DFT results

HSE03 predicts that trigonal In<sub>5</sub>AlP<sub>5</sub>As (P3m1, No. 156) has a theoretical electronic band gap of 1.15 eV.